OH-terminated a-SiO2, 4.1 OH/nm², etch step (*O)SiF3 + HF(g) + H2O(g) → *OH + H2O(g) + SiF4(g) (HF breaking the last Si-O back bond, with H2O as the proton's relay; once the site has reacted with 1 HF), at a site where one Si atom starts bonded to F at 1.56, F at 1.57, F at 1.57, O at 1.59 Å, 1.45 nm² cell
functional: r2SCAN+rVV10
remark: one patch of a glass that a learned potential made; one site of one small amorphous model; the surface is metastable, as it has a lower form
length of the new O-H bond in the product: 0.97 Å